At the RPBE level, Cl diffusion along the Σ3 (112)[1-10] symmetric tilt grain boundary in fcc Rh (remark: the same calculation in r2SCAN missed its lab check) shows a segregation energy from the energetically most favorable site in bulk rhodium (negative if exothermic) of -1.03 eV. At the r2SCAN level, diffusion of Mg along the Rh(111)–α-Al₂O₃(0001) coincidence boundary, Al₂O₃ being Al-terminated (3:1 lattice match, 30° rotation, strains of -2.2% and -2.2% in Al₂O₃) (remark: this method missed its lab check; an idealized interface; the cell's two interfaces act on each other across the thin layer) shows a segregation energy from the energetically most favorable site in bulk rhodium (negative if exothermic) of -0.48 eV.